First-principles data

Within HSE06, the nitrogen-vacancy–fluorine complex near the interface of Si3N4-capped polar Al0.25Ga0.75N (1.2 Å inside a-Si3N4, from interface 1, the metal face (0001) of Al0.25Ga0.75N against Si3N4) (remark: one site in one model; this method missed its lab check) is found to have a (+2/0) charge transition level above the VBM of Al0.25Ga0.75N of 2.48 eV.
Al_Si near the SiO2/Al0.25Ga0.75N polar-face interfaces (d = 2.4 Å into a-SiO2 from the metal-polar (0001) Al0.25Ga0.75N interface (#1), 4 O nearest neighbours) was studied in HISS (remark: one site in one model; involves a charge at which the stack's own anions bond to each other; the same calculation in HSE06 missed its lab check), where its (+1/0) charge transition level above the VBM of Al0.25Ga0.75N equals 0.65 eV.
Within HISS, an Al vacancy near the interface of Al2O3 on Al0.25Ga0.75N(0001) (4.1 Å into the Al0.25Ga0.75N from interface 2, the N face, (000-1), of Al0.25Ga0.75N against Al2O3, at a site bonded to 4 N) (remark: one site in one model; a metastable level in HSE06; a broken-symmetry spin state; the same calculation in HSE06 missed its lab check) is found to have a (+1/0) charge transition level above the VBM of Al0.25Ga0.75N of 1.46 eV.